First-principles data

Q: What does PET-MAD-S 1.6 (machine-learned potential) give for Sn4Au4Sr3Ba in C2/m (remark: doubtful: it relaxed to a cell whose proportions differ from the given one's by over 8%)?
A: The vt (polycrystal) is 1.714 km s⁻¹ and the θD from elastic constants is 184.3 K.